With GGA-PBEsol, we obtain for DyAuPd4 [F-43m] a net magnetic moment μ of 0.83 μB per atom.